KMnO2 in Pmc21; r²SCAN+U; ΔHf -1.95 eV/atom